When yttrium scandium indium nitride (Y2Sc2InN5) in R3m (-1.5% equibiaxial strain in (11-20)) is calculated with PET-OMat-S (machine-learned potential), the volume is 12.8 Å³/atom.

We ran PBE0@PBE on GeSnO3 in Pm-3m and found that its calculated band gap is 3.90 eV.

When vanadium aluminum oxide (V3AlO6) in R3 is calculated with PW91, the largest spin moment on one atom is 1.313 μB.

When rock-salt ZnO in Fm-3m (started as rocksalt) is calculated with DFT-PBE, the formation energy is -1.27 eV/atom. In the lab, ZnO (wurtzite, P63mc) shows a formation enthalpy of -83.17 kcal/mol.

We ran DFT-PBEsol on titanium tantalum aluminum carbide (Ti5TaAl2C4) in P3m1 (+1.2% equibiaxial strain in (0001)) and found that its volume is 12.7 Å³/atom.

We ran DFT-PBEsol on a sheet of CaH2O2 (on the lattice of CdH2O2) and found that its ionization potential is 4.80 eV.

We ran DFT-PBE on intermetallic PtNiCu2Al4 in Pmmm (-3% equibiaxial strain in (001)) and found that its volume is 13.3 Å³/atom.

We ran DFT-r2SCAN on manganese lead chromium oxide (Mn4PbCr3O12) in Im-3 and found that its largest spin moment on one atom is 3.620 μB.

We ran DFT-PBE on ordered InTe0.25Se0.375S0.375 in P3m1 and found that its calculated band gap is 0.18 eV.

We ran DFT-PBEsol on ordered Sn0.5Si0.5O2 in Cc (+2.4% strain along [010], no Poisson relaxation) and found that its electron effective mass is 0.55 m_e.

We ran DFT (LDA) on zirconium(IV) selenide in P-3m1 (-1.5% axial strain in the [11-20] direction) and found that its lowest optical phonon at the zone centre (negative if imaginary) is 104.0 cm⁻¹.

We ran DFT-PBE on HfSiC2 in P6_3mc and found that its lowest optical phonon at the zone centre (negative if imaginary) is 20.68 cm⁻¹.